DFT results

interstitial O in amorphous In-Zn oxide (In:Zn = 2:1), at a site where it rests at charge 0 as a peroxide ion, with O bonded to Zn at 2.03 Å, In at 2.18 Å, Zn at 2.44 Å, and O bonded to Zn at 2.09 Å, In at 2.28 Å, In at 2.56 Å, Fermi level at the conduction band minimum, against ½O2 / HSE06 hybrid DFT (remark: a learned potential made the glass; not checked against measurements, and a related check on crystals missed; one site in one model) / formation energy (charge 0): 0.66 eV / formation energy (charge -2): -0.01 eV
a-InGaZnO (In:Ga:Zn = 10:1:1) with one O atom replaced by N, at an O site originally bonded to Ga at 1.86 Å, In at 2.18 Å, In at 2.24 Å, In at 2.28 Å, Fermi level at the conduction band minimum, against ½N2 and ½O2 / HISS (remark: a learned potential made the glass; not checked against measurements, and a related check on crystals missed; a single hole may be bound too weakly; one site in one model) / formation energy (charge 0): 5.09 eV